Within RPBE, the (111) surface of Pu2BeSi3 (Fmmm) is found to have an adsorption energy of H by RPBE of -0.44 eV.

Within r2SCAN, a (01-12)-oriented surface of magnesium molybdenum oxide (Mg3MoO6) (R-3) is found to have a surface energy of 1.10 J/m2.

intermetallic Co3Ga2 (P4/mmm) was studied in r2SCAN, where its volume equals 11.6 Å³/atom.

NaGaGe2O6 (C2/c) was studied in r2SCAN+rVV10, where its calculated band gap equals 3.65 eV.

intermetallic Fe5Zn3(221) surface (Cmmm) was studied in r2SCAN, where its surface energy equals 1.87 J/m2.

Within r2SCAN+rVV10, Ba3P2 (I-42d) is found to have a volume of 35.0 Å³/atom.

ordered Mg0.25Hg0.75S(102) surface (I-42m) was studied in r2SCAN, where its adsorption energy of whole H2 in r2SCAN equals -0.13 eV.

Within r2SCAN, tetragonal zircon bismuth vanadium tetraoxide (I41/amd) is found to have a shear modulus of 38 GPa and a Young's modulus of 103 GPa.